At the r²SCAN level, B replacing Ge or Si at the interface between Si0.5Ge0.5 and the Si(111) substrate (1.95·10¹⁴ at./cm²) (remark: the alloy is an ordered stand-in) shows a substitutional impurity energy in the bulk of the silicon, referenced to the principal interfacial site of 0.25 eV, a relative energy ΔE (Si site, Si atomic layer 6, main interface site = 0) of 0.24 eV, an energy for Si-site substitution in the third atomic layer of Si with respect to the main interfacial site of 0.19 eV, an energy on the substitutional site in the first atomic layer of Si relative to the main interface site of 0.14 eV, a relative energy when substituting for Si in the first Si0.5Ge0.5 atomic layer (main interface site = 0) of 0.00 eV and an energy for Si-site substitution in the second Si0.5Ge0.5 atomic layer with respect to the main interfacial site of 0.01 eV.

At the a dielectric-dependent hybrid + SOC level, β-(Al0.125Ga0.875)2O3/β-Al0.5In0.25Ga1.25O3 on β-Al0.5In0.25Ga1.25O3(010) (remark: this method failed a lab check: barrier for holes) shows a VBO (β-(Al0.125Ga0.875)2O3 − β-Al0.5In0.25Ga1.25O3) of -0.064 eV.